SiI3 on Si-terminated hexagonal MoSi2(10-11) by rev-vdW-DF2 (remark: the surface itself rearranges; an adsorbate has partly split) -> shortest bond from adsorbate Si to surface Si 2.43 Å, shortest Si-Mo distance (adsorbate Si, surface Mo) 2.52 Å, shortest I-Si distance (adsorbate I, surface Si) 2.62 Å, shortest I-Mo distance (adsorbate I, surface Mo) 2.91 Å, longest intra-adsorbate I-Si bond length 3.09 Å
SiF3 adsorbed on Si-terminated TaSi2(10-12) precovered with 3.9 Cl per nm², 1.53 nm² cell by rev-vdW-DF2 -> shortest bond from adsorbate Si to surface Si 2.34 Å, longest intra-adsorbate F-Si bond length 1.61 Å